Crystal, Space group, Method, Long-wave birefringence by independent particles on HSE06's bands, Long-wave refractive index by independent particles on HSE06's bands
Cs2CrH5, No. 123, "HSE06 with independent particles, at long wavelengths", 0.012, 1.71
NaLaPt2O6, No. 11, "HSE06 with independent particles, at long wavelengths", 0.171, 2.37